AM05 run on CuMoO4-III (P-1), +2% biaxial strain in the (001) plane, other dimensions held finished: density of states N(E) averaged over approximately EF ± 0.4 eV = 0.434 states/eV per atom, maximum site-projected spin moment = 0.002 μ_B
DFT-r2SCAN run on Hg2Sn2STe3 (No. 47) finished: density of states N(E) averaged over approximately EF ± 0.2 eV = 0.337 states/eV per atom
PET-OMAD-S (machine-learned potential) run on Cd2Pb3S3Se2 (No. 44) finished: formation energy from the elements = -0.4 eV/atom
TM run on CrGaSe3 (No. 11), magnetic moments reversed on every other (010) plane finished: calculated band gap = 0.9 eV
DFT-PBEsol run on Ag2AlTlS4 (No. 82) finished: conduction-band effective mass = 0.10 m_e
DFT (LDA) run on B19 VPt, +3.6% [100] uniaxial strain finished: ⟨vF⟩ = 3.015 10⁵ m/s, energy difference ΔE with respect to the unstrained lattice = 21.64 meV per atom, uniaxial tensile stress (negative in compression) = 13.58 GPa
DFT-r2SCAN run on Ti4V5 (No. 139) finished: formation energy from the elements = 0.1 eV/atom
MEAM (force field) run on L12 TiPd3 (remark: without LO-TO splitting) finished: top zone-centre optical mode = 260 cm-1
SevenNet-l3i5 (machine-learned potential) run on Nb5Ag (No. 65), -0.8% [001] uniaxial strain finished: average volume per atom = 18 Å3/atom
RPA@r2SCAN run on HfZrAsP (No. 187) finished: formation energy from the elements = -1.3 eV/atom
DFT-PBEsol run on TiAlSe3 (No. 62) finished: formation energy from the elements = -0.8 eV/atom
MACE-MPA-0 (machine-learned potential) run on Y2Zr2Rh3 (No. 166) finished: formation energy from the elements = -0.7 eV/atom
DFT (LDA) run on AgPO3 (R-3) finished: elastic tensor component C33 = 253.2 GPa, elastic tensor component C44 = 26.01 GPa, VRH Poisson's ratio = 0.343
OFR2 run on MgRh6Ni (No. 12) (remark: doubtful: it includes the strain energy of another functional's geometry) finished: formation energy from the elements = -0.1 eV/atom
DFT-r2SCAN run on MnRhNi6 (Fmmm) finished: net spin moment = 1.1 μB per atom
PET-OMat-S (machine-learned potential) run on TiRu7 (Fm-3m) finished: formation energy from the elements = -0.1 eV/atom